Q: What does rev-vdW-DF2 give for the reaction Sc(CH3NCH2)(N(CH3)2)2* → Sc(N(CH3)2)2* + CH3NCH2* on Sc/Si-terminated ScSi(010) (axes c < a < b) (remark: this method missed its lab check; further bonds break past the saddle)?
A: The activation energy from the adsorbed reactant is 1.84 eV.

Task: estimate the r2SCAN+rVV10//rev-vdW-DF2 result for splitting of Mo(CO)₆* into Mo(CO)₅* and CO* on the (321) face of molybdenum with preadsorbed hydrogen at 10.8 × 10¹⁴ cm⁻² (1.67 nm² surface supercell) (remark: the same calculation in rev-vdW-DF2 missed its lab check on clean surfaces' barriers; it may split as it lands; the saddle has no imaginary mode on a rigid slab).
Answer: activation energy from the adsorbed reactant 0.04 eV

Q: What does rev-vdW-DF2 give for the reaction Al(C2H5)3* → Al(C2H5)2* + C2H5* on Al-terminated γ-TiAl(110) precovered with 6.6 C2H5 per nm² (1.37 nm² surface supercell) (remark: this method missed its lab check on clean surfaces' barriers; the surface itself rearranges; an adsorbed state may be short-lived; the barrier may be too high, as the path starts above the reactants' lowest state; the saddle has no imaginary mode on a rigid slab; the layer rearranges into a higher form than its reference, and a lower one may exist; may include a further rebuilding of the surface)?
A: The activation energy from the adsorbed reactant is 3.08 eV.

Task: estimate the r2SCAN+rVV10//rev-vdW-DF2 result for the elementary step Al(CH₃)₃Cl* → Al(CH₃)₃* + Cl* on the Al termination of Al₃Ta(110) at 8.6 nm⁻² C precoverage (1.4 nm² surface supercell) (remark: the same calculation in rev-vdW-DF2 missed its lab check on clean surfaces' barriers; the surface itself rearranges; the layer rearranges into a lower form than its reference; the layer has a lower arrangement that the search missed; counts from the reactant's rearranged layer; may include a further rebuilding of the surface).
Answer: activation energy from the adsorbed reactant 0.56 eV

Q: What does rev-vdW-DF2 give for the SiH₃CH₃* → CH₃* + SiH₃* step on Si-terminated NbSi₂(10-12) already holding 3.9 N(CH₃)₂* per nm² (1.53 nm² surface supercell) (remark: this method missed its lab check on clean surfaces' barriers; an adsorbed state may be short-lived; the surface itself rearranges; the layer rearranges into a higher form than its reference, and a lower one may exist)?
A: The activation energy from the adsorbed reactant is 2.04 eV.

Q: What does rev-vdW-DF2 give for the surface reaction CH₃CH₂OH(ads) → CH₃CHOH(ads) + H(ads) on Cp-covered Ru(0001) (1.9 Cp nm⁻²) (1.59 nm² surface supercell) (remark: this method missed its lab check on clean surfaces' barriers)?
A: The activation energy from the adsorbed reactant is 0.71 eV and the reverse activation energy relative to the separately adsorbed products is 0.83 eV.

Q: What does optB88-vdW//rev-vdW-DF2 give for SiH₃N(CH₃)₂(ads) → SiH₂N(CH₃)₂(ads) + H(ads) on Si-terminated tetragonal WSi₂(112), N(CH₃)₂-precovered at 4.0 nm⁻² (1.24 nm² surface supercell) (remark: the same calculation in rev-vdW-DF2 missed its lab check on clean surfaces' barriers)?
A: The activation energy from the adsorbed reactant is 1.36 eV and the E_a,app (from the gas-phase reactant) is 0.83 eV.

Q: What does RPBE//rev-vdW-DF2 give for Cu(acac)2* → Cu(CH₃C(O)CHC(CH₂)O)(acac)* + H* on θ-CuAl₂(001)-Al/C₂H₅ (2.7 C₂H₅ per nm²) (1.83 nm² cell, acac: acetylacetonate) (remark: the surface itself rearranges; it may split as it lands)?
A: The activation energy from the adsorbed reactant is 0.89 eV.

Q: What does RPBE//rev-vdW-DF2 give for the reaction SiH4* → SiH3* + H* on Si-terminated NiSi2(111) precovered with 15.6 Ni per nm² (1.15 nm² cell)?
A: The activation energy from the adsorbed reactant is 0.12 eV, the reverse activation energy relative to the separately adsorbed products is 0.23 eV and the E_a,app (from the gas-phase reactant) is -0.80 eV.

Task: estimate the RPBE//rev-vdW-DF2 result for AlCpCl2* → AlCpCl* + Cl* on the Al/Ru-terminated RuAl(110) surface (remark: an adsorbate's ring lies on the surface, and has nearly left its metal; the top lies below the separated reactants or products).
Answer: activation energy from the adsorbed reactant 0.22 eV

Q: What does RPBE//rev-vdW-DF2 give for the reaction Rh(EtCp)(chd)* → Rh(cyclo[C(CHCH3)CHCHCHCH])(chd)* + H* on Rh(111) precovered with 7.6 O per nm² (1.57 nm² cell, chd: 1,3-cyclohexadiene) (remark: the layer rearranges into a lower form than its reference; includes a transfer of charge that depends on the cell, and is probably overstated; the layer has a lower arrangement that the search missed; the barrier may be too high, as the path starts above the reactants' lowest state; counts from the reactant's rearranged layer; the top may be too high, as its layer is in a higher form than the reactant's; the search may have missed a lower arrangement of the layer)?
A: The activation energy from the adsorbed reactant is 2.09 eV.

Q: What does rev-vdW-DF2 give for CH₃CH(CH₃)NC(C)NCH(CH₃)CH₃* → CH₃CH(CH₃)NCC* + CH₃CH(CH₃)N* on Co/Si-terminated CoSi₂(110) (remark: this method missed its lab check)?
A: The activation energy from the adsorbed reactant is 0.75 eV.